[r2SCAN] trigonal InGaSb₂ (space group P3m1, trigonal): enthalpy of formation = -0.21 eV/atom
[PET-OMat-S (machine-learned potential)] NbN (space group Fm-3m) (remark: without LO-TO splitting): maximum zone-center phonon frequency (no LO-TO splitting) = 329 cm⁻¹
[r²SCAN+rVV10] GeSc₂Se₄, atomically thin sheet, strained -0.75% along both in-plane axes: calculated smallest direct gap = 0.939 eV
[PBEsol] tetragonal calcium copper oxychloride (Ca₂CuO₂Cl₂) (space group I4/mmm, tetragonal), (001) biaxial strain, ε = -1.2%: lattice strain perpendicular to the (001) planes = 1.795 %
[r²SCAN+rVV10] 3C-SiC (space group F-43m) (remark: doubtful: it includes the strain energy of another functional's geometry): enthalpy of formation = -0.36 eV/atom; vs lab value: formation enthalpy -66.9 kJ/mol, or -0.347 eV/atom (cubic, 298 K)
[GFN1-xTB (tight binding)] wurtzite SiGe (space group P63mc): volume per atom = 23.2 Å³/atom
[PET-OMAD-S+D3(BJ) (machine-learned potential)] tetragonal Ga₃As₂Sb (space group I4̄m2, tetragonal): enthalpy of formation = -0.18 eV/atom
[PET-MAD-S 1.6 (machine-learned potential)] monoclinic TaVS₅ (space group Pm, monoclinic) (remark: without LO-TO splitting): maximum zone-center phonon frequency (no LO-TO splitting) = 410 cm⁻¹